[HSE06 with spin–orbit coupling] interface of InAs with AlAs₁₋ₓSbₓ (x = 0.5625), strained to InAs (001): conduction band step from the first layer to the second layer = 1.084 eV, valence band step from the second layer to the first layer = -0.048 eV, calculated energy gap of the first layer = 0.300 eV, calculated energy gap of the second layer = 1.336 eV